Calculated properties

gaseous GaCl2(iPr-amd)⁺, doublet, cation of: dichloro(N,N'-diisopropylacetamidinato)gallium / ωB97X-D3(BJ) / r(Ga-Cl) (center to ligand) 2.104 angstrom / r(Ga-N) (center to ligand) 2.049 angstrom / bond angle ∠(Cl–Ga–Cl) 128 ° / minimum bond angle θ(Cl–Ga–N) 111 ° / widest angle at gallium between Ga–Cl and Ga–N bonds 113 ° / bond angle ∠(N–Ga–N) 63 °